At the DFT (LDA) level, Ir2SbAsS2 (#4) (remark: doubtful: it includes the strain energy of another functional's geometry) shows a ΔH_mix relative to IrSbS (P213) and IrAsS (P213) of 32.36 meV atom⁻¹.